Within r2SCAN+rVV10, Y2AsO [Pmmn] is found to have a surface energy of the most stable facet and termination of 1.15 J/m2 and a work function of the most stable termination of the lowest-energy surface of 4.08 eV. ScPdSi [Pnma] was studied in r2SCAN+rVV10, where its surface energy of the most stable facet and termination equals 1.68 J/m2 and its work function of the most stable termination of the lowest-energy surface equals 3.51 eV. Fe2Co2Ge [R-3m] was studied in r2SCAN, where its surface energy of the most stable facet and termination equals 1.62 J/m2. ScPt2Si [Pnma] was studied in r2SCAN, where its surface energy of the most stable facet and termination equals 1.62 J/m2 and its work function of the most stable termination of the lowest-energy surface equals 4.55 eV. Within r2SCAN, Hf4FeBi2 [I4/mcm] is found to have a surface energy of the most stable facet and termination of 0.48 J/m2 and a work function of the most stable termination of the lowest-energy surface of 4.73 eV. hexagonal ScRuSi was studied in r2SCAN+rVV10, where its surface energy of the most stable facet and termination equals 2.16 J/m2 and its work function of the most stable termination of the lowest-energy surface equals 2.86 eV. Within r2SCAN, Ca2Rh3Sb [R-3m] is found to have a surface energy of the most stable facet and termination of 0.68 J/m2 and a work function of the most stable termination of the lowest-energy surface of 2.87 eV. Within r2SCAN, LaScGe [I4/mmm] is found to have a surface energy of the most stable facet and termination of 0.63 J/m2 and a work function of the most stable termination of the lowest-energy surface of 2.27 eV. Within r2SCAN, Sc3IrSi3 [Pnma] is found to have a surface energy of the most stable facet and termination of 1.41 J/m2 and a work function of the most stable termination of the lowest-energy surface of 2.90 eV. Within r2SCAN, ScCuGa5 [P4/mmm] is found to have a surface energy of the most stable facet and termination of 0.75 J/m2 and a work function of the most stable termination of the lowest-energy surface of 4.34 eV. Within r2SCAN, Y2AsS [Pnma] is found to have a surface energy of the most stable facet and termination of 0.92 J/m2 and a work function of the most stable termination of the lowest-energy surface of 3.37 eV. Within r2SCAN, NbSe4 [P4/mcc] is found to have a surface energy of the most stable facet and termination of 0.03 J/m2 and a work function of the most stable termination of the lowest-energy surface of 4.20 eV. Sc2CuSi [P2_1/m] was studied in r2SCAN, where its surface energy of the most stable facet and termination equals 1.21 J/m2. half-Heusler ThNiSn was studied in r2SCAN+rVV10, where its surface energy of the most stable facet and termination equals 1.14 J/m2 and its work function of the most stable termination of the lowest-energy surface equals 3.44 eV. Within r2SCAN, Hf4C3N [R-3m] is found to have a surface energy of the most stable facet and termination of 1.81 J/m2 and a work function of the most stable termination of the lowest-energy surface of 3.24 eV. Ta6W5Ir [Immm] was studied in r2SCAN+rVV10, where its surface energy of the most stable facet and termination equals 3.14 J/m2.